DFT results

- Mg₃NNa₅Sb (#99), wavelength: 800, thickness: 10: DFT (r2SCAN) color coordinate b* 12, chroma in the L*a*b* color space 14, flat-surface solar absorptance 41 %, visible light transmittance of a film 10 nm thick 75 %, hyperbolic window width ΔE 0.12 eV, polarization contrast in reflectance at 800 nm 10 points
- F₂₄Ge₄Hg₉Sc₂ (#147): r2SCAN+D4 color coordinate b* 6, minimum ħω_p over polarizations 0.00 eV, intermediate principal plasma energy normalized to the largest 1, flat-surface solar absorptance 38 %, localised surface plasmon Q factor (−ε1/ε2) for 633 nm light 3.99, reflectance R at λ = 633 nm 61 %
- B2 GaNi (#221), wavelength: 633, thickness: 10: DFT (r2SCAN) color coordinate b* -2, chroma in the L*a*b* color space 7, flat-surface solar absorptance 39 %, visible light transmittance of a film 10 nm thick 34 %, hyperbolic window width ΔE 0.00 eV, polarization contrast in reflectance at 633 nm 0 points
- Au₃Ge₃Li₁₀Te₂ (#160), wavelength: 633, thickness: 10: DFT (r2SCAN) color coordinate b* 3, chroma in the L*a*b* color space 4, flat-surface solar absorptance 55 %, visible light transmittance of a film 10 nm thick 57 %, hyperbolic window width ΔE 0.78 eV, polarization contrast in reflectance at 633 nm 17 points
- Al₃Li₂O₆Pt (#166), wavelength: 633, thickness: 10: DFT-PBEsol color coordinate b* -4, chroma in the L*a*b* color space 5, flat-surface solar absorptance 70 %, visible light transmittance of a film 10 nm thick 79 %, hyperbolic window width ΔE 1.06 eV, polarization contrast in reflectance at 633 nm 1 points
- Be₂PdRh (#225), wavelength: 633, thickness: 10: DFT-PBEsol color coordinate b* 3, chroma in the L*a*b* color space 3, flat-surface solar absorptance 38 %, visible light transmittance of a film 10 nm thick 26 %, hyperbolic window width ΔE 0.00 eV, polarization contrast in reflectance at 633 nm 0 points
- Ca₄IrLa (#87), wavelength: 633, thickness: 10: DFT-PBEsol color coordinate b* 11, chroma in the L*a*b* color space 11, flat-surface solar absorptance 40 %, visible light transmittance of a film 10 nm thick 42 %, hyperbolic window width ΔE 0.00 eV, polarization contrast in reflectance at 633 nm 9 points
- LaNiO₄Sr (#107), wavelength: 555, thickness: 200: DFT (r2SCAN) color coordinate b* 10, chroma in the L*a*b* color space 10, flat-surface solar absorptance 72 %, visible light transmittance of a film 200 nm thick 4 %
- Ge₄Pr₂Zn (#62), wavelength: 633, thickness: 10: DFT-PBEsol color coordinate b* 3, chroma in the L*a*b* color space 3, flat-surface solar absorptance 38 %, visible light transmittance of a film 10 nm thick 20 %, hyperbolic window width ΔE 0.00 eV, polarization contrast in reflectance at 633 nm 7 points
- La2AlI3 (P-3m1), wavelength: 555, thickness: 200: DFT (r2SCAN) color coordinate b* 7, chroma in the L*a*b* color space 15, flat-surface solar absorptance 71 %, visible light transmittance of a film 200 nm thick 2 %, hyperbolic window width ΔE 0.47 eV, polarization contrast in reflectance at 555 nm 3 points
- YSc6Se8 (Fm-3m), wavelength: 633, thickness: 10: DFT-PBEsol color coordinate b* -14, chroma in the L*a*b* color space 15, flat-surface solar absorptance 54 %, visible light transmittance of a film 10 nm thick 68 %, hyperbolic window width ΔE 0.00 eV, polarization contrast in reflectance at 633 nm 0 points
- Na2Au2Zn (I4/mmm), wavelength: 633, thickness: 10: DFT-PBEsol color coordinate b* -7, chroma in the L*a*b* color space 17, flat-surface solar absorptance 28 %, visible light transmittance of a film 10 nm thick 89 %, hyperbolic window width ΔE 1.37 eV, polarization contrast in reflectance at 633 nm 51 points
- C₂Cl₂Zr₃ (#164), wavelength: 555, thickness: 200: DFT-PBEsol color coordinate b* -21, chroma in the L*a*b* color space 23, flat-surface solar absorptance 57 %, visible light transmittance of a film 200 nm thick 5 %, hyperbolic window width ΔE 0.35 eV, polarization contrast in reflectance at 555 nm 8 points
- CrGeTa (#189), wavelength: 633, thickness: 10: DFT-PBEsol color coordinate b* -1, chroma in the L*a*b* color space 6, flat-surface solar absorptance 41 %, visible light transmittance of a film 10 nm thick 12 %, hyperbolic window width ΔE 0.00 eV, polarization contrast in reflectance at 633 nm 1 points
- Cu11CoIn4S16 (P-4m2), wavelength: 555, thickness: 200: r2SCAN+rVV10 color coordinate b* -10, chroma in the L*a*b* color space 11, flat-surface solar absorptance 61 %, visible light transmittance of a film 200 nm thick 10 %, hyperbolic window width ΔE 0.00 eV, polarization contrast in reflectance at 555 nm 2 points
- Al₁₂Cu₁₂Li₅ (#217), wavelength: 1240, thickness: 10: DFT (r2SCAN) color coordinate b* 3, chroma in the L*a*b* color space 7, flat-surface solar absorptance 23 %, visible light transmittance of a film 10 nm thick 26 %, hyperbolic window width ΔE 0.00 eV, polarization contrast in reflectance at 1240 nm 0 points
- Ca₂IrSr₃Zr (#129), wavelength: 633, thickness: 10: DFT (r2SCAN) color coordinate b* 16, chroma in the L*a*b* color space 16, flat-surface solar absorptance 45 %, visible light transmittance of a film 10 nm thick 54 %, hyperbolic window width ΔE 0.00 eV, polarization contrast in reflectance at 633 nm 3 points
- GaGe₂Li₃ (#63), wavelength: 633, thickness: 10: DFT (r2SCAN) color coordinate b* -2, chroma in the L*a*b* color space 2, flat-surface solar absorptance 39 %, visible light transmittance of a film 10 nm thick 38 %, hyperbolic window width ΔE 1.21 eV, polarization contrast in reflectance at 633 nm 61 points
- O₈Sn₃Ta (#71), wavelength: 633, thickness: 10: DFT (r2SCAN) color coordinate b* -11, chroma in the L*a*b* color space 11, flat-surface solar absorptance 83 %, visible light transmittance of a film 10 nm thick 96 %, average 400–700 nm optical absorption per particle volume for a small spherical nanoparticle in water 3.0 μm² per μm³, average 700–1350 nm optical absorption per particle volume for a small spherical nanoparticle in water 10.0 μm² per μm³